First-principles data

compound & space group & case & functional & spin density integrated over the atom's Voronoi cell [electrons] \\
\hline
4H-SiC & P63mc & F on C's site next to a vacancy of C, 4H polytype, charge +2, spin 1/2, on the quasi-cubic site of C and the quasi-cubic site of C, about C1 symmetry, nucleus: F with 2 Si at 1.88 to 1.90 Å, part of the defect, 3.73 Å from the atom with the most spin & r²SCAN on HSE06 geometries & -0.004 \\
diamond cubic silicon & - & defect pair of a substitutional Ga impurity and a substitutional In impurity, charge -1, spin 1/2, about C3v symmetry, nucleus: Si with 4 Si at 2.35 to 2.36 Å, 7.94 Å from the atom with the most spin, mean of 3 alike & r²SCAN on HSE06 geometries & 0.012 \\